## single N₂ molecule on freestanding graphene with a pore formed by removing two fused rings (ten carbons) and capping each of the 8 edge atoms with one H, at the equilibrium physisorption geometry
r2SCAN+rVV10 results
distance between the center of mass and the sheet midplane: 2.18 angstrom
lateral COM distance from the defect centre: 0.06 angstrom
acute angle between the molecule's axis and the sheet's normal: 86 degrees
Bader charge of the molecule: -0.01 e
nearest N–H distance (N in the molecule, H in the sheet): 2.90 angstrom
nearest N–C distance (N in the molecule, C in the sheet): 3.65 angstrom